FeAg2Cu3Sn6 [P3m1, #156] by PBEsol -> density of states within about 0.4 eV of the Fermi energy 0.527 states/eV per atom, spin polarization P close to the Fermi level -28.17 %, maximum local spin moment 1.724 Bohr magnetons
Cu2MoCl6 [R-3, #148] by rev-vdW-DF2 -> formation energy -0.8 eV per atom
W4Mn3 [R-3m, #166], on the lattice of W4Mo3 by r2SCAN -> calculated band-gap energy 0.0 eV
Nb2Mn3Pd [P6_3/mmc, #194] by PET-OMat-S (machine-learned potential) -> lowest Γ-point phonon frequency excluding acoustic modes (imaginary reported as negative) 79.14 cm⁻¹
TiIr [Pm-3m, #221] by vdW-DF3-opt1 -> formation energy -0.8 eV per atom
Sn2Pb2SSe3 [P3m1], at 4.5 GPa by evGW0@r²SCAN -> calculated band-gap energy 0.6 eV
Sc6SnGeS4 [C2/m], +2% uniaxial strain along [010] by PBEsol -> density of states within about 0.4 eV of the Fermi energy 0.556 states/eV per atom, total energy per atom referenced to zero strain 1.527 meV atom⁻¹, uniaxial stress (tension positive) 1.498 GPa
FeCo8 [I4/mmm], -1% uniaxial strain along [110] by PBEsol -> density of states within about 0.2 eV of the Fermi energy 1.044 states/eV per atom, spin polarization P close to the Fermi level -68.59 %, maximum local spin moment 2.569 Bohr magnetons, total energy per atom referenced to zero strain 0.575 meV atom⁻¹, uniaxial stress (tension positive) -1.811 GPa
ordered Hf0.5Ti0.5Au [C2/m, #12], +3.6% uniaxial strain along [100] by r2SCAN -> lattice parameter along the a axis 9.702 Å, b-axis lattice constant 6.156 Å, lattice parameter c 6.900 Å, mass density 14.00 g/cm³, ⟨dNN⟩ 2.847 Å, shortest Hf nearest-neighbour distance 2.862 Å
PbCuSbTe3 [P2_1/m, #11] by MACE-MPA-0 (machine-learned potential) -> shear modulus (VRH average) 10.88 GPa, E_VRH 26.98 GPa, Poisson's ratio νH in the Hill approximation 0.241, polycrystalline longitudinal sound velocity 2.187 km/s, vt (polycrystal) 1.278 km/s, Debye temperature ΘD from the average sound velocity 132.6 K
YLuSb [P4/nmm] by PBEsol (remark: without LO-TO splitting) -> highest optical phonon frequency at Γ 160 cm⁻¹
Sr3Mg2Ag2P4 [P-3m1, #164] by PET-MAD-S 1.6 (machine-learned potential) -> lowest Γ-point phonon frequency excluding acoustic modes (imaginary reported as negative) 57.44 cm⁻¹
La2Ni2Au3 [C2/m, #12] by PBEsol -> volume 19 A^3/atom
Cu2Au3Sn [Cmmm] by PET-OMAD-S (machine-learned potential) (remark: without LO-TO splitting) -> highest optical phonon frequency at Γ 157 cm⁻¹
YSc4GaN6 [P2/m, #10], +4.5% uniaxial strain along [100] by SevenNet-l3i5 (machine-learned potential) -> volume 12 A^3/atom
KBaGeO3F [P-6m2, #187] by SevenNet-0 (machine-learned potential) (remark: without LO-TO splitting) -> highest optical phonon frequency at Γ 768 cm⁻¹
LiCoC4O4 [P-43m, #215], at 2 GPa by GLLB-SC -> calculated band-gap energy 6.4 eV
ordered Sn0.4375Ge0.4375Si0.125 [P3m1, #156] by PBEsol -> volume 27 A^3/atom
Pb2Cd5SeTe6 [R3m, #160] by MACE-MPA-0 (machine-learned potential) -> volume 30 A^3/atom
Y4Ir7Ge6 [Im-3m, #229] by r2SCAN -> volume 17 A^3/atom
Sn2PtS3Se3 [P3m1], +0.8% biaxial strain in the (0001) plane by rev-vdW-DF2 -> total energy per atom referenced to zero strain 1.205 meV atom⁻¹, mean biaxial stress (tension positive) 1.025 GPa
VPb2 [P6_222, #180] by AM05 (remark: not the ground state) -> magnetic moment 0.9 μ_B/atom
KYbBr3 [Pm-3m, #221] by r²SCAN+SOC -> formation energy -2.3 eV per atom
Be6CdHgS8 [F-43m] by LDA -> formation energy -0.9 eV per atom